Computed values

| Formula | Space group | Method | Remark | Result |
|---|---|---|---|---|
| ordered CdSi$_{0.5}$Ge$_{0.5}$N$_{2}$ | I-4 | DFT (PBEsol) | - | hole mass (harmonic mean over directions) 1.052 m_e; shear modulus (Hill average) 80.30 GPa; Young's modulus (Hill average) 208.7 GPa; highest zone-centre vibration of the computed cell 831.7 cm⁻¹; energy of mixing from CdGeN2 and CdSiN2 in the I-42d structure 3.864 meV/atom; Poisson's ratio (Hill average) 0.300 |
| Ti2Pt2GeSi | P-4m2 | DFT (PBEsol) | - | hole mass (harmonic mean over directions) 0.699 m_e; shear modulus (Hill average) 69.30 GPa; Young's modulus (Hill average) 183.6 GPa; elastic constant C11 281.1 GPa; elastic constant C12 99.05 GPa |
| ordered RbMgAs$_{0.5}$Sb$_{0.5}$ | P4mm | WC | - | hole mass (harmonic mean over directions) 0.523 m_e |
| Ba$_{4}$P$_{2}$S | Cmce | DFT (PBEsol) | - | hole mass (harmonic mean over directions) 0.457 m_e; highest zone-centre vibration of the computed cell 297.5 cm⁻¹ |
| NaSbTe$_{2}$ | P4mm | BEEF-vdW | doubtful: the gap is so narrow that the bands may be inverted | hole mass (harmonic mean over directions) 0.378 m_e |
| yttrium copper sulfide (YCuS$_{2}$) | P2/m | WC | - | hole mass (harmonic mean over directions) 0.502 m_e |
| PdO2 | P63mc | r²SCAN+rVV10 | doubtful | hole mass (harmonic mean over directions) 4.022 m_e |
| Pb$_{6}$S$_{5}$Se | P-3m1 | HSE06 hybrid DFT | doubtful | hole mass (harmonic mean over directions) 0.145 m_e |
| strontium yttrium lithium selenide (SrYLiSe$_{3}$) | Cmcm | DFT (PBEsol) | - | hole mass (harmonic mean over directions) 0.477 m_e |
| LiTlSSe | Cc | DFT (PBEsol) | - | hole mass (harmonic mean over directions) 0.392 m_e; shear modulus (Hill average) 12.76 GPa; Young's modulus (Hill average) 33.90 GPa; Poisson's ratio (Hill average) 0.328; longitudinal speed of sound in a polycrystal 3.050 km/s; transverse speed of sound in a polycrystal 1.542 km/s |
| LiPN2 | I-42d | DFT (PBEsol) | - | hole mass (harmonic mean over directions) 1.210 m_e; shear modulus (Hill average) 98.81 GPa; Young's modulus (Hill average) 239.9 GPa; elastic constant C11 266.5 GPa; elastic constant C12 25.99 GPa |
| ordered Cd$_{0.4}$Zn$_{0.6}$S$_{0.6}$Se$_{0.4}$ | R3m | DFT (PBEsol) | - | hole mass (harmonic mean over directions) 0.288 m_e; shear modulus (Hill average) 23.67 GPa; Young's modulus (Hill average) 63.15 GPa; elastic constant C11 92.79 GPa; elastic constant C12 46.75 GPa |
| yttrium silver selenide (YAgSe$_{2}$) | C2 | vdW-DF-cx | - | hole mass (harmonic mean over directions) 0.518 m_e |
| LiTiRhPb intermetallic | F-43m | DFT (PBEsol) | doubtful | hole mass (harmonic mean over directions) 0.961 m_e |
| AgAl$_{2}$O$_{3}$Cl | Cm | r2SCAN meta-GGA | doubtful | hole mass (harmonic mean over directions) 1.552 m_e |
| YScSbAsO$_{8}$ | I-4m2 | mBJ | doubtful | hole mass (harmonic mean over directions) 4.308 m_e |